Calculated properties

## Ru4GeSi (space group P-6m2)
r2SCAN results
remark: doubtful: it includes the strain energy of another functional's geometry
formation energy: 0.0 eV per atom

## Pb<sub>3</sub>S<sub>2</sub>Te (space group I4/mmm, no. 139)
PET-OMat-S (machine-learned potential) results
formation energy: -0.5 eV per atom

## MnP-type MoAs
PBE results
formation energy: -0.2 eV per atom

## HfTi<sub>2</sub>N<sub>3</sub> (space group P-3m1, no. 164)
SevenNet-l3i5 (machine-learned potential) results
formation energy: -1.8 eV per atom

## KAuS<sub>5</sub> (space group Ibam, no. 72)
LDA results
remark: doubtful: it relaxed to a cell whose proportions differ from the given one's by over 8%
formation energy: -0.5 eV per atom

## cubic CsHgCl<sub>3</sub> (space group Pm-3m, no. 221)
PBE+D3 results
formation energy: -1.3 eV per atom

## NbWS<sub>2</sub>Te<sub>2</sub> (space group P3m1, no. 156)
optB86b-vdW results
remark: doubtful: it includes the strain energy of another functional's geometry
formation energy: -0.6 eV per atom

## Zr<sub>9</sub>CoNi<sub>6</sub>Tl<sub>14</sub> (space group Fm-3m, no. 225)
PBE results
formation energy: -0.1 eV per atom

## HgTe (space group P6<sub>3</sub>/mmc, no. 194)
PET-OMat-S (machine-learned potential) results
formation energy: 0.0 eV per atom
observed: HgTe (F-43m): formation enthalpy = -7.6 kcal/mol (298 K)

## In<sub>2</sub>AlN<sub>2</sub>As (space group Imm2, no. 44)
PBEsol results
formation energy: -0.3 eV per atom

## PtTe (space group P6<sub>3</sub>/mmc, no. 194)
LDA results
formation energy: -0.1 eV per atom

## LaNbO<sub>3</sub> (space group Pm-3m, no. 221)
r2SCAN results
formation energy: -3.0 eV per atom

## WS<sub>3</sub> (space group Pm-3m, no. 221)
WC results
formation energy: -0.1 eV per atom

## NaLiAu2Ge2 (space group Imm2)
PBEsol results
formation energy: -0.3 eV per atom

## Li<sub>2</sub>TaNbSe<sub>6</sub> (space group R3, no. 146)
PBE results
formation energy: -0.8 eV per atom

## Ru<sub>4</sub>PbSi<sub>3</sub> (space group R3, no. 146)
PET-OMAD-S (machine-learned potential) results
formation energy: -0.3 eV per atom